DFT results

[r2SCAN] GaP, nitrogen–silicon complex (N_P–Si_Ga), charge state -1: q_Bader(P) averaged over 2 atoms 4.2 Å from the defect center = -0.80 e, q_Bader(Ga) averaged over 2 atoms 4.6 Å from the defect center = 0.80 e, Bader effective charge of an individual Ga atom at a distance of 4.7 Å from the defect center = 0.78 e
[r2SCAN] zinc-blende InP (space group F-43m), P on In's site next to a vacancy of In, charge -1: Bader effective charge of an individual P atom at a distance of 4.1 Å from the defect center = -0.68 e, Bader effective charge of an individual P atom at a distance of 4.2 Å from the defect center = -0.58 e, q_Bader(In) averaged over 4 atoms 5.4 Å from the defect center = 0.79 e, Bader effective charge of an individual In atom at a distance of 6.1 Å from the defect center = 0.80 e